LiAgC2 [P-6m2] | MACE-MPA-0 (machine-learned potential) | V/N 18 Å3/atom
C$_{6}$H$_{3}$F$_{3}$ [C2/c], at a pressure of 1 GPa | HSE06+D3 | computed bandgap energy 5.6 eV
chalcopyrite AgGaS$_{2}$, biaxial ε$_{∥}$ = +2.4%, (100) plane | DFT (PBEsol) | absorption edge at α = 10 μm⁻¹ 2.353 eV | R at 589 nm 27.09 % | optical constant n at 589 nm 3.134 | optical constant k at λ = 589 nm 0.323 | optical constant n at 193 nm 2.384 | optical constant k at λ = 193 nm 1.929 [lab value: unstrained AgGaS2 (chalcopyrite, I-42d): refractive index = 2.32]
VHf$_{2}$SeS$_{5}$ [Cm], at a pressure of 1 GPa | DFT (LDA) | computed bandgap energy 0.0 eV